Crystal, Symmetry, Theory, ΔHf [eV/atom], measured
ScAlGe, Cmcm, r²SCAN, -0.6, -
NaIn2Se2, #166, r²SCAN+rVV10, -0.8, -
MgCdSn2O6, #146, HSE06, -1.8, -
Y3Cu3O8, #4, r²SCAN+U, -2.4, -
Li2FeF4, I4/mmm, r²SCAN+U, -2.8, -
CaNb2O6, #147, r²SCAN+U, -3.2, "CaNb2O6 (Pbcn): formation enthalpy = -2675.2 kJ/mol, or -3.0807 eV/atom (298 K)"
La2Sn2O5S2, I4/mmm, r²SCAN, -2.3, -
Mg2HgZnTe4, I-4, r²SCAN+rVV10, -0.7, -
NaBi3O6, #146, r²SCANh, -1.2, -
LiCrO2, #62, r²SCAN+rVV10, -2.4, -
NiPd3Si4, P21/m, r²SCAN, -0.5, -
Ti3P2Se, #194, r²SCAN, -1.3, -